Compound & Symmetry & System & Theory & Remark & Orientationally averaged effective hole mass (harmonic average) [mₑ] \\
\hline
monoclinic HgCu2SiSeS2Te & Cm & +3% uniaxial strain along [001] & HSE & doubtful & 0.697 \\
monoclinic indium disilicate (In2Si2O7) & C2/m & at 3 GPa & DFT-LDA & doubtful & 2.127 \\
monoclinic RuRb4O4 & C2/m & - & r²SCAN & doubtful & 5.846 \\
monoclinic AuAgK2Rb2Sb2 & Pm & - & r²SCAN & doubtful & 1.539 \\